DFT results

polar o-ZrO2 with 6.25% of the cations replaced by Er and 1.56% of the O sites left vacant as compensation, on a (111) polar-phase template at +2% epitaxial strain, in its own energetically favored orientation, one Zr30Er2O63 quasirandom configuration / r2SCAN+rVV10 / effective coordination of Er atoms 6.4 / d_mean(Er), bond length 2.268 Å / effective coordination of Zr atoms 6.5 / d_mean(Zr), bond length 2.151 Å / effective coordination of O atoms 3.3 / d_mean(O), bond length 2.156 Å